When isolated Mg atom on defective free-standing ML 1T-HfSe2 (one V_Se, upper Se sublayer) is calculated with RPBE on r2SCAN+rVV10 geometries (remark: the same calculation in r2SCAN+rVV10 missed its lab check), the adsorption energy at the most stable site, relative to the isolated atom (positive = bound) is 1.12 eV and the energy of the most strongly bound site measured from the adatom state on the pristine sheet is -0.33 eV.
We ran rev-vdW-DF2 on r2SCAN+rVV10 geometries on one Ca atom on free-standing pristine monolayer 1T-HfSe2 (remark: the same calculation in r2SCAN+rVV10 missed its lab check; may not be converged) and found that its adsorption energy at the most stable site, relative to the isolated atom (positive = bound) is 3.23 eV and its saddle-point energy for permeation relative to the free atom is 0.71 eV.
We ran HSE06+rVV10 on r2SCAN+rVV10 geometries on a single Li adatom on suspended graphene with a tetravacancy made by removing one C atom and its three neighbours, each of its 6 edge atoms terminated by one H (remark: the same calculation in r2SCAN+rVV10 missed its lab check) and found that its adsorption energy at the most stable site, relative to the isolated atom (positive = bound) is 1.98 eV, its saddle-point energy for permeation relative to the free atom is -1.25 eV, its energy of the most strongly bound site measured from the adatom state on the pristine sheet is -0.65 eV and its energy at the top of the pass-through path measured from the adatom state on the pristine monolayer is 0.08 eV.
When a single Br atom on free-standing nanoporous graphene (one hexagon of six C atoms removed, 6 pore-edge atoms substituted by N) is calculated with r2SCAN+rVV10 (remark: barely checked against measurements), the adsorption energy at the most favorable site (isolated-atom reference, positive if exothermic) is 0.54 eV and the energy relative to ½ Br2 (at its deepest site) is 0.62 eV.